DFT results

compound; space group; functional; result
C6H2ClN3O6; No. 14; r²SCAN+rVV10; "mean Bader basin volume (C) 9.3 Å³; mean Bader basin volume (H) 4.5 Å³; mean Bader basin volume (O) 16.1 Å³; mean Bader basin volume (N) 6.8 Å³; mean Bader basin volume (Cl) 27.3 Å³"
NaNpH2Cl8; P-1; r²SCAN+rVV10; volume 25.0 Å³ per atom
RaMnCl5; No. 9; DFT-HSE06; computed band gap 2.46 eV
RbNaMoF6; No. 163; r²SCAN+U; "electron density of states mass 12 m_e; effective density of conduction states at 300 K 1.1e+21 per cm³; distance to the next conduction band of its spin 0.00 eV; distance to the conduction bottom of the other spin 1.08 eV; hole density of states mass 26 m_e; effective density of valence states at 300 K 3.3e+21 per cm³"